Simulation summary

Within r2SCAN meta-GGA, Re transport along the Σ11 (113)/[1-10] symmetric tilt grain boundary in face-centred cubic Ir (remark: this method missed its lab check) is found to have a migration energy of the substitutional rhenium–iridium vacancy complex along [1-10] of 1.62 eV and a migration energy of the substitutional rhenium–iridium vacancy complex along [33-2] of 3.16 eV.